| Crystal | Symmetry | Functional | Calculated band gap [eV] |
|---|---|---|---|
| Pt5Ni | Cmmm | PBEsol+SOC | 0.00 |